DFT results

- 4H-CSi (P6₃mc), interstitial carbon adjacent to phosphorus on the silicon site (Cᵢ–P_Si), 4H polytype, charge 0, spin 1/2, on the hexagonal site of Si, about Cs symmetry, nucleus: Si with 4 C at 1.83 to 1.89 Å, 3.62 Å from the atom with the most spin, mean of 2 alike: r2SCAN on HSE06 geometries net spin within the atom's Voronoi cell 0.004 electrons
- beta-N₄Si₃, platinum on the silicon site (PtSi), charge -3, spin 1/2, about C1 symmetry, nucleus: Si with 4 N at 1.70 to 1.76 Å, 2.84 Å from the atom with the most spin: r2SCAN on HSE06 geometries net spin within the atom's Voronoi cell 0.016 electrons
- Si, interstitial oxygen adjacent to a silicon vacancy (Oᵢ–V_Si), charge -1, spin 1/2, about C2v symmetry, nucleus: Si with 3 Si at 2.33 to 2.38 Å, with the most spin, mean of 2 alike: PBEsol on HSE06 geometries net spin within the atom's Voronoi cell 0.195 electrons
- alpha-quartz O₂Si, interstitial iron (Feᵢ), charge +2, spin 2, about C1 symmetry, nucleus: Si with 4 O at 1.58 to 1.67 Å, 2.85 Å from the atom with the most spin, mean of 2 alike: DD-PBE0 on HSE06 geometries net spin within the atom's Voronoi cell 0.000 electrons
- baddeleyite-type HfO₂, nitrogen on the oxygen site adjacent to nitrogen on the oxygen site (NO–NO), charge +2, spin 1, on the O site with 3 Hf at a mean 2.08 Å and the O site with 3 Hf at a mean 2.08 Å, about C1 symmetry, nucleus: Hf with 6 O at 2.06 to 2.22 Å and 1 N at 2.26 Å, 2.26 Å from the atom with the most spin: r2SCAN on HSE06 geometries net spin within the atom's Voronoi cell 0.033 electrons
- zincblende Si₀.₅Ge₀.₅ (F4̄3m), interstitial hydrogen adjacent to a vacancy on the silicon sublattice (Hᵢ–V_Si), an ordered alloy, charge -2, spin 1/2, about Cs symmetry, nucleus: Si with 4 Ge at 2.40 to 2.42 Å, 6.3 Å from the atom with the most spin, mean of 2 alike: HSE06 net spin within the atom's Voronoi cell 0.018 electrons, s-orbital spin population in the atom's PAW sphere 0.001 electrons, local p-channel spin population (PAW-sphere projection) 0.007 electrons